Compound, Symmetry, Functional, ΔHf [eV atom⁻¹]
C6N4S2Cl2, #14, r2SCAN+rVV10, 0.2
Sc5P4S, #87, r²SCAN, -1.8
Rb3Sm2YO6, #12, r²SCAN, -2.9
Ca2CoHfO6, #14, r2SCAN+U, -2.8
Sr3In4Ga2, #12, r²SCAN, -0.5
SrPdCuSb2, #129, r²SCAN, -0.7
Ca2Pd2Al, #43, r²SCAN, -0.8
Sc6PdGe2, #189, r²SCAN, -0.7
Sn2AsSe, #166, r2SCAN+rVV10, -0.2
CaLaON, #57, r²SCAN, -2.3
SrBiCoRuO6, #7, r2SCAN+U, -1.7
C11H10O5, #4, r2SCAN+rVV10, -0.4
Cs3In2I5Br2, #139, r2SCAN+rVV10, -1.3
Bi5In2O12, #12, r²SCAN, -1.3
ScCoGa, P63/mmc, r²SCAN, -0.4
BaGa2SnSe6, #15, r2SCAN+rVV10, -0.9